tetragonal RbH₈InN₄ [P4/n, no. 85] by SevenNet-l3i5+D3(BJ) (machine-learned potential) => elastic constant C44 8.43 GPa, ν_VRH 0.269, polycrystalline longitudinal sound velocity 3.115 km s⁻¹, S-wave velocity of the polycrystalline material 1.751 km s⁻¹, elastic-constant Debye temperature TD 259.8 K